Q: What does HSE06 give for a regular Hf-O bond in the near-interface region of HfO2 on the In-terminated (001) surface of InAs (3.2 Å into the amorphous HfO2 from interface 1, the upper cation-terminated (001) face of InAs against HfO2, total charge 0, reaction: among the atoms of Hf-O + H2, a step that breaks In-O, In-O, O-Hf, O-Hf, Hf-O and H-H and forms In-O, In-H, O-Hf, O-H, O-Hf, Hf-O and Hf-O) (remark: one path at one site in one model; a more direct path may be much lower; not checked against measurements)?
A: The relative energy of the transition state (zero: separated neutral site and H2 gas molecule) is 1.28 eV.